DFT results

Calculations on a fluorine atom occupying an oxygen lattice site in rock salt SrO with r2SCAN with HSE06 band edges yield a trap depth E_c − E_t (+/0) of 0.02 eV.

With r²SCAN, we obtain for a statistically disordered mixed crystal of Zr0.5Nb0.5B2 (space group P6/mmm, no. 191) an E_f of -0.91 eV per atom.

Calculations on a cadmium antisite on the mercury site in orthorhombic ordered Hg0.5Cd0.5S (space group Pmn21, no. 31) (optimal growth conditions for forming the defect) with r2SCAN+rVV10 with HSE06 band edges yield a defect formation energy at mid-gap of -0.09 eV.

With r2SCAN+rVV10, we obtain for trigonal CoSe (space group P-3m1, no. 164) a calculated E_gap of 0.41 eV.

Calculations on Pd and V on each other's sites in D022 VPd3 (space group I4/mmm) (charge: 0) with r²SCAN yield a formation energy of a close antisite pair of 0.50 eV.

Calculations on a missing copper atom in hexagonal CuSrAs (space group P63/mmc, no. 194) with r2SCAN with HSE06 band edges yield a trap level E_t − E_v (0/−) of 0.01 eV and a trap depth E_c − E_t (0/−) of 0.53 eV.

With r2SCAN with HSE06 band edges, we obtain for a barium antisite on the palladium site in trigonal PdBaTeO6 (space group P312, no. 149) (remark: further charges may be stable) an E_ZPL (electron capture, initial charge -1) of 1.60 eV, a lattice relaxation energy for electron capture by the -1 charge state of 0.81 eV, an average phonon energy for electron capture in charge state -1 of 50 meV, a lower bound on the Huang–Rhys factor S for electron capture in charge state -1 of 16.4, a classical energy barrier to non-radiative electron capture by the defect in charge state -1 of 0.19 eV and an emission peak energy for radiative electron capture in charge state -1 of 0.79 eV.

Calculations on MgCdTe2 (space group Pmn21) with r2SCAN+rVV10 yield a nearest-neighbour bond length d(Mg–Te) of 2.78 Å and a nearest-neighbour bond length d(Cd–Te) of 2.82 Å.

Calculations on the triclinic C20H24N2O14Rb2(001) surface (space group P-1, no. 2) (H-terminated, with HO2 beneath, from the bulk band edges) with HSE yield an electron affinity of 3.73 eV.

Calculations on Mg on Hf's site next to Sr on Hf's site in monoclinic HfO2 (space group P21/c) with r²SCAN (remark: the host may rearrange around Mg_Hf–Sr_Hf(0); the host may rearrange around Sr_Hf(0)) yield a binding energy of the complex for Mg_Hf× + Sr_Hf× -> (Mg_Hf–Sr_Hf)× (positive = bound) of 1.30 eV.

With HSE, we obtain for a missing zinc atom in triclinic In2ZnTe3Se (space group P1, no. 1) (remark: further charges may be stable) a trap level E_t − E_v (−/2−) of 0.79 eV and a trap depth E_c − E_t (−/2−) of 0.86 eV.

Calculations on the triclinic IrP3O9(001) surface (space group P-1, no. 2) (terminated by half a plane of Ir, with O beneath) with r²SCAN yield an E_CBM − E_SS (lowest unoccupied surface state) of 2.62 eV and an average surface stress (f_xx + f_yy)/2 (positive in tension) of -0.3 N/m.

With HSE, we obtain for the MnSiO3 clinopyroxene(010) surface (MnO2-terminated, with Mn beneath, from the bulk band edges) an electron affinity of 2.31 eV.

With r²SCAN, we obtain for the tetragonal YC2(101) surface (terminated by half a plane of Y, with C beneath) an average surface stress (f_xx + f_yy)/2 (positive in tension) of -0.2 N/m.

With HSE, we obtain for the half-Heusler NiTbSb(100) surface (Ni-terminated, with TbSb beneath, from the bulk band edges) (remark: 4f levels left out) an ionisation energy of 3.88 eV.

Calculations on a missing oxygen atom in rhombohedral DyRbO2 (space group R-3m, no. 166) with DD-RSH-CAM (remark: further charges may be stable; 4f levels left out) yield a trap level E_t − E_v (2+/+) of 3.81 eV, a trap depth E_c − E_t (2+/+) of 2.89 eV, a trap level E_t − E_v (+/0) of 5.28 eV and a trap depth E_c − E_t (+/0) of 1.41 eV.

With HSE, we obtain for a missing bismuth atom in orthorhombic BiMgBa2Sb (space group Cmc21, no. 36) a trap level E_t − E_v (2+/+) of 0.27 eV, a trap depth E_c − E_t (2+/+) of 0.93 eV, a trap level E_t − E_v (+/0) of 0.98 eV and a trap depth E_c − E_t (+/0) of 0.21 eV.

With r2SCAN with HSE06 band edges, we obtain for a titanium atom occupying a tantalum lattice site in rhombohedral TaBa3NaO6 (space group R-3c, no. 167) (optimal growth conditions for forming the defect) a formation energy E_f of the defect with charge +1 for a Fermi level at the top of the valence band of -0.15 eV, a formation energy E_f of the defect with charge 0 for a Fermi level at the top of the valence band of 0.89 eV and a formation energy E_f of the defect with charge -1 for a Fermi level at the top of the valence band of 2.07 eV.

With r2SCAN with HSE06 band edges, we obtain for an yttrium atom occupying a lanthanum lattice site in cubic La2O3 (space group Ia-3, no. 206) (8a (0, 0, 0)) a trap level E_t − E_v (+/0) of 0.55 eV and a trap depth E_c − E_t (+/0) of 4.38 eV.

Calculations on a lanthanum atom occupying a strontium lattice site in rhombohedral Ba6SrZrB6O18 (space group R-3, no. 148) with HSE (remark: further charges may be stable) yield a trap level E_t − E_v (+/0) of 5.09 eV and a trap depth E_c − E_t (+/0) of 0.79 eV.

Calculations on the strontium–fluorine complex (Sr_La–F_O) in rhombohedral AlLaO3 with HSE yield a magnetic moment (q = +1) of 1 Bohr magnetons and a magnetic moment (q = 0) of 0 Bohr magnetons.

Calculations on Sr on Ag's site in La3AgSiS7 (space group P63) (in the growth that favours it most) with r2SCAN with HSE06 band edges yield a defect formation energy at mid-gap of 1.84 eV.

With r2SCAN with HSE06 band edges, we obtain for a missing lanthanum atom in monoclinic La2O6S (space group C2/c, no. 15) (optimal growth conditions for forming the defect) a formation energy E_f of the defect with charge +2 for a Fermi level at the top of the valence band of 2.24 eV, a formation energy E_f of the defect with charge +1 for a Fermi level at the top of the valence band of 3.58 eV, a formation energy E_f of the defect with charge 0 for a Fermi level at the top of the valence band of 4.95 eV, a formation energy E_f of the defect with charge -2 for a Fermi level at the top of the valence band of 8.83 eV and a formation energy E_f of the defect with charge -3 for a Fermi level at the top of the valence band of 10.68 eV.

Calculations on Ge vacancy in ZnBeGe2N4 (space group I-4) (site 2d at 0 0.5 0.75, in equilibrium with the phases into which the crystal would decompose) with r2SCAN with HSE06 band edges (remark: further charges may be stable) yield a formation energy E_f of the defect with charge +4 for a Fermi level at the top of the valence band of 3.51 eV, a formation energy E_f of the defect with charge +3 for a Fermi level at the top of the valence band of 3.80 eV, a formation energy E_f of the defect with charge +2 for a Fermi level at the top of the valence band of 4.19 eV, a formation energy E_f of the defect with charge +1 for a Fermi level at the top of the valence band of 5.39 eV, a formation energy E_f of the defect with charge 0 for a Fermi level at the top of the valence band of 7.17 eV and a formation energy E_f of the defect with charge -1 for a Fermi level at the top of the valence band of 9.16 eV.